Simulation summary

With r²SCAN, we obtain for a Si vacancy near the interface of nitrided SiO2 on 4H-SiC(11-20) (2.2 Å into the 4H-SiC from interface 1) (remark: one site in one model; a metastable level in HSE06; the defect moves or rebonds away from this site; includes a wider rearrangement of the stack; a broken-symmetry spin state; the same calculation in HSE06 missed its lab check) a Fermi level above the 4H-SiC VBM at which charge states 0 and -1 have equal formation energy of 1.71 eV.